Within DFT-PBEsol, Ba2ZrTiO6 in P4/mmm, No. 123 (+1.2% [100]/[001] shear strain) is found to have an electron effective mass m* of 0.67 m0.
Within DFT-r2SCAN, HgP4 in P4_12_12, No. 92 is found to have an electron effective mass m* of 0.25 m0.
Mg2GaAl3O8 in C2/m, No. 12 (biaxially strained by -2.4% in the (100) plane) was studied in DFT-PBE, where its electron effective mass m* equals 0.34 m0.
Within PBE+D3(BJ), InGa3Se3S in P3m1, No. 156 (+3% [11-20]/[0001] shear strain) is found to have an electron effective mass m* of 0.12 m0.